First-principles data

## triclinic TiV15O24 (space group P1, No. 1)
r2SCAN+U results
formation enthalpy: -2.56 eV per atom

## orthorhombic YMoO3 (space group Pnma, No. 62)
r2SCANh results
formation enthalpy: -2.86 eV per atom